Simulation summary

| Crystal | Symmetry | System | Method | Surface energy γ [J m⁻²] |
|---|---|---|---|---|
| VO(NO3)3 | P21/c, monoclinic | (110) surface | r2SCAN+rVV10 | 0.12 |